First-principles data

1. Ba2YCu5S6 (C2/m): HSE06 calculated band gap 1.8 eV
2. rhombohedral magnesium aluminum oxide (MgAl₂O₄) (#160): r2SCAN calculated band gap 5.4 eV
3. monoclinic C₂H₆O₆S₂Zn (#9): r2SCAN+rVV10 calculated band gap 4.3 eV
4. Ba2InV3O11 (P21/c): r2SCAN calculated band gap 3.5 eV
5. monoclinic RbCrGeSe₃ (#11): HSE06 calculated band gap 1.1 eV
6. monoclinic calcium cadmium arsenide (Ca₂Cd₂As₃) (#12): HSE06 calculated band gap 0.9 eV
7. Al10Ge2O19 (Cmc21): HSE06 calculated band gap 4.2 eV
8. cubic copper fluoride (CuF₃) (#204): r2SCAN calculated band gap 1.8 eV
9. rhombohedral LaSb₅O₁₂ (#166): HSE06 calculated band gap 4.7 eV
10. cubic cesium zinc palladium fluoride (Cs₂ZnPdF₆) (#225): r2SCAN calculated band gap 1.6 eV
11. rhombohedral strontium calcium iridium oxide (Sr₃CaIrO₆) (#167): HSE06 calculated band gap 1.4 eV
12. orthorhombic Ca-Ag-Sn compound Ca₆Ag₅Sn (#71): r2SCAN calculated band gap 0.0 eV
13. LaAg3P2S8 (C2/c): HSE06 calculated band gap 3.0 eV
14. triclinic potassium technetium bromide (KTcBr₅) (#2): HSE06 calculated band gap 1.8 eV
15. Li3Ag5F8 (R-3m): HSE06 calculated band gap 1.4 eV
16. tetragonal Y-Co-Rh compound Y₅Co₂Rh (#140): r2SCAN calculated band gap 0.0 eV
17. tetragonal francium palladium chloride (Fr₂PdCl₅) (#123): HSE06 calculated band gap 1.6 eV
18. monoclinic potassium silver copper bromide (KAgCuBr₅) (#15): r2SCAN+rVV10 calculated band gap 0.0 eV
19. C7H9NO3 (P212121): HSE06 calculated band gap 4.0 eV
20. tetragonal La₄Cu₄O₄SeS₃ (#99): HSE06 calculated band gap 2.9 eV
21. Cm2SiCl2 (P-3m1): HSE06 calculated band gap 0.4 eV
22. monoclinic C₁₄H₁₂Br₂O₂ (#15): HSE06 calculated band gap 4.9 eV
23. hexagonal Bi₃SiO₇ (#173): HSE06 calculated band gap 0.0 eV
24. tetragonal copper magnesium aluminum sulfide (Cu₂MgAlS₄) (#121): HSE06 calculated band gap 0.0 eV
25. BaPuO2N (P4/mmm): HSE06 calculated band gap 2.2 eV
26. CsKTe (P4/nmm): HSE06 calculated band gap 2.9 eV
27. trigonal barium manganese scandium oxide (Ba₃Mn₂ScO₉) (#164): r2SCAN+U calculated band gap 0.0 eV
28. YPd9Zn2 (P4/mmm): r2SCAN calculated band gap 0.0 eV
29. rhombohedral palladium zinc silicide (Pd₃Zn₃Si) (#166): r2SCAN calculated band gap 0.0 eV
30. tetragonal Cs₃HF₂ (#139): HSE06 calculated band gap 4.0 eV
31. monoclinic sodium yttrium bismuth selenide (Na₃Y₂BiSe₆) (#12): HSE06 calculated band gap 3.2 eV
32. monoclinic Cs₄PdP₂Se₈ (#14): HSE06 calculated band gap 2.3 eV